DFT results

When the reaction MoCp(CO)2(NO)(g) + 5 O2(g) → Mo(s) + 6 CO2(g) + CO(g) + 5/2 H2(g) + 1/2 N2(g) is calculated with optB88-vdW//rev-vdW-DF2 (remark: this method missed its lab check, putting depositions too far uphill), the electronic reaction energy is -20.63 eV, the reaction free energy with each gas at 1 bar (200 °C) is -23.24 eV, the reaction free energy with each gas at 1 bar (300 °C) is -23.70 eV and the reaction free energy with each gas at 1 bar (400 °C) is -24.17 eV. When the reaction IrH(PF3)4(g) + 1/4 HCHO(g) → Ir(s) + 4 PF3(g) + 1/4 CH4(g) + 1/4 H2O(g) is calculated with rev-vdW-DF2 (remark: this method missed its lab check, putting depositions too far uphill), the electronic reaction energy is 1.42 eV, the reaction free energy with each gas at 1 bar (200 °C) is -1.23 eV, the reaction free energy with each gas at 1 bar (300 °C) is -1.74 eV and the reaction free energy with each gas at 1 bar (400 °C) is -2.24 eV. We ran RPBE//rev-vdW-DF2 on the reaction RuCp2(g) + 25/3 O3(g) → Ru(s) + 10 CO2(g) + 5 H2O(g) (remark: this method missed its lab check, putting depositions too far uphill) and found that its electronic reaction energy is -64.16 eV, its reaction free energy with each gas at 1 bar (200 °C) is -67.54 eV, its reaction free energy with each gas at 1 bar (300 °C) is -68.34 eV and its reaction free energy with each gas at 1 bar (400 °C) is -69.12 eV. We ran RPBE//rev-vdW-DF2 on the reaction 1/2 [RhCl(PF3)2]2(g) + 1/2 chd(g) → Rh(s) + 1/2 C6H6(g) + 2 PF3(g) + HCl(g) (chd: 1,3-cyclohexadiene) (remark: this method missed its lab check, putting depositions too far uphill) and found that its electronic reaction energy is 0.78 eV, its reaction free energy with each gas at 1 bar (200 °C) is -1.27 eV, its reaction free energy with each gas at 1 bar (300 °C) is -1.64 eV and its reaction free energy with each gas at 1 bar (400 °C) is -2.01 eV.